First-principles data

iPrOH adsorbed on bare Ti(0001), coverage 0.84 × 10¹⁴ cm⁻², molecular state; vdW-DF2 (remark: at best metastable, as a reacted form is lower in r2SCAN+rVV10); minimum O-Ti distance between adsorbate O and surface Ti 2.38 angstrom
amorphous InGaZnO4, O atom (bonded to 2 Ga and 1 Zn; 2.82 Å from the defect) at an O vacancy holding one H (charge +1; as H on metal; the missing O was bonded to 2 Ga and 1 Zn; nearest metals Ga at 1.9 Å, Zn at 2.4 Å, Ga at 2.9 Å, Ga at 3.0 Å and In at 3.5 Å); r²SCAN (remark: not checked against measurements; a learned potential made the glass; without the cell's charged background, about 0.2 eV higher per unit of positive charge; with the core hole its sign may differ); O 1s binding energy shift in the initial-state approximation, relative to the O mean in the pristine film 0.20 eV; initial-state O 1s core-level shift (CLS) from the same atom's binding energy in the pristine structure 0.45 eV
dissociative electron attachment to gas-phase C₂HF producing CF⁻ and CH, parent molecule: fluoroacetylene; CCSD(T)//ωB97X-D3(BJ) (remark: not checked against measurements); thermodynamic threshold energy at 0 K 7.01 eV
cyclo[CH₂CH₂CH₂CH₂CH₂](ads) → cyclo[CH₂CH₂CH₂CH₂CH](ads) + H(ads) over Al-terminated RuAl (100); harmonic transition-state theory on RPBE//rev-vdW-DF2; 300 °C reverse rate constant per site at unit coverages, log10(k/s⁻¹) 0.7; log10 γ at 300 °C, γ = reaction probability per gas-surface collision -17.9
Bi-substituted Si₃Ge (P-4m2, 4.17% of the Si sublattice, dopant concentration 1.5×10²¹ cm⁻³), ordered alloy, periodic array of neutral dopants, site beside 2 Si and 2 Ge, at the undoped r2SCAN lattice, site symmetry mm2, no spin-orbit coupling; r²SCAN (remark: the same calculation in HSE06 missed its lab check; another form is close in energy, and other methods may prefer it); free-carrier optical mass for light polarised along c (rigid-band host, equal electron concentration) 0.491 m_e; basal-plane (⊥ c) electron conductivity mass of the pristine host under equivalent rigid-band n-type doping 0.447 m_e
otherwise H-covered Si(001)-2×1 with rebonded SB steps, reaction SiH2Cl* + H* → SiH2* + HCl(g) (elimination from an adsorbed fragment; the group's Cl leaves with the other site's H, and its Si atom bonds to that site) at two neighbouring rebonded atoms at a step's foot (Si-SiH2Cl and Si-H), 4.73 nm² cell; RPBE//r2SCAN+rVV10 (remark: not checked against measurements); Ea 2.97 eV; activation energy of the reverse reaction starting from the adsorbed products 1.21 eV
clean monoclinic HfO₂(001) slab, surface O atom (bonded to H and 2 Hf; 0.1 Å above the adsorbate-free surface's top heavy atom) beside reacted EtSH (split into C2H5S (on Hf) and H (on O)), at a coverage of 0.95/nm²; PBEsol ΔSCF on r2SCAN+rVV10 geometries (remark: its lab check passed, but had no case like this; the surface is metastable, as it has a lower form; other products may be lower); binding energy Eb of the oxygen 1s level with respect to the vacuum level of the surface without adsorbates (calibrated to one measured line) 537.71 eV; binding energy offset of the oxygen 1s photoemission peak from the substrate's own peak 1.53 eV
the gas-phase oxygen transfer Ni(CO)3 + N2O → NiO(CO)3 + N2; transition-state theory with Eckart tunneling on ωB97M-V//ωB97X-D3(BJ) (remark: this method missed its lab check on rates; needs a change of spin, so may be far slower; a far lower saddle may exist; a path in another spin may be far faster); log10 of the triplet-channel high-pressure limiting rate coefficient in cm³ molecule⁻¹ s⁻¹ at 100 °C -40.8; log10 of the triplet-channel high-pressure limiting rate coefficient in cm³ molecule⁻¹ s⁻¹ at 200 °C -34.7; log10 of the triplet-channel high-pressure limiting rate coefficient in cm³ molecule⁻¹ s⁻¹ at 300 °C -30.7; log10 of the triplet-channel high-pressure limiting rate coefficient in cm³ molecule⁻¹ s⁻¹ at 400 °C -27.9
a 6-atom Fe cluster on Ru(0001), unreacted with the surface; RPBE (remark: the same calculation in r2SCAN+rVV10 missed its lab check; its magnetic state differs between methods); energy of the heaped or upright form less the flat-lying form 0.87 eV
hexagonal Hf₅Si₃ in P6₃/mcm, hexagonal; optB88-vdW//rev-vdW-DF2 (remark: not checked against measurements); harmonic formation free energy at 200 °C -0.659 eV/atom; harmonic formation free energy at 300 °C -0.657 eV/atom; harmonic formation free energy at 400 °C -0.654 eV/atom
GaAs, P incorporated on the Ga sublattice (PGa), spin-polarized, total moment 0 μB at charge state +2 and 1 μB at charge state +1; r²SCAN (remark: such values missed their lab check); free-to-bound emission linewidth at 0 K (electron capture in charge state +2) 0.13 eV; emission bandwidth at 0 K for hole capture by a center of charge +1 0.14 eV
α-cristobalite SiO2(101) with 4.9 single silanols per nm², band of the antisymmetric Si-H stretch of SiH2 bonded to I and O (one mode per cell) at the reacting site before the step O-SiH2I* + H2O → O-SiH2(OH)* + HI (earlier: SiH2I2 binds at O-H and loses I as HI), 1.6 nm² cell; PBEsol; mean internuclear distance r of the bonds taking part in the stretch 1.488 angstrom
the aqueous cleavage of the Hf-O bond of Hf(OH)3-OY(OH)2(H2O) (a cluster model of doped or mixed HfO2) by HF2⁻, 3 further explicit waters, etchant at 1 mol/L, a path on which the metal first binds the new group; LC-ωPBE-D3(BJ)/SMD//B3LYP-D4 (remark: this method missed its lab check; includes the metal's uptake of water; the metal may hold too few waters; forms with a further bridge, which can be much lower, were left out); G(reactant complex) − G(separated reactants) at 25 °C -94.7 kJ mol⁻¹; relative Gibbs energy of TS1 (Hf-F formation, 25 °C, separated reactants taken as zero) -64.9 kJ mol⁻¹; ΔG for forming the first intermediate, with the bond unbroken and a new non-water ligand on the metal, from the separate reactants at 25 °C -145.3 kJ mol⁻¹; ΔG(separated reactants → TS2) at 25 °C (H transfer) -109.3 kJ mol⁻¹; G_rel of intermediate 2 after coordination of a new non-water ligand to the metal and before bond cleavage (25 °C, reference: separated reactants) -112.7 kJ mol⁻¹; ΔGPC relative to isolated reactants (T = 25 °C) -155.3 kJ mol⁻¹
gas-phase reaction Cr(CO)5(N2) → Cr(CO)4(N2) + CO; r2SCAN-D4//PBE0-D3(BJ) (remark: this method missed its lab check); BDE_298 176.9 kJ mol⁻¹
Ruddlesden-Popper Ca2HfO4, (001) film at -2% biaxial strain, space group Pbca, the ideal Ruddlesden-Popper cell's axes a ≤ b; PBEsol (remark: the same calculation in r2SCAN+rVV10 missed its lab check; r2SCAN+rVV10 missed a lab check of how strain shifts anatase's soft mode); soft-mode frequency along the a axis 84 1/cm; b-axis soft-mode frequency 84 1/cm; frequency of the c-polarised soft phonon 192 1/cm; Δε_soft/ε_ion along a 0.17; fraction of the b-axis ionic permittivity due to the soft mode 0.17; soft-mode fraction of the ionic dielectric constant along c 0.40
initially bare α-MoO₃(010) with 7.0 × 10¹⁴ O atoms/cm² each replaced by 2 F, 1.29 nm^2 surface supercell; r2SCAN+rVV10 (remark: a rebuilt layer, which a real surface needn't reach; from a provisional projection; the slab may be too thin); arithmetic mean of the F-Mo ICOHP over added F atoms bonded to 1 Mo -5.65 eV; ICOBI_avg (F–Mo) for added F with 1 F–Mo bonds 0.71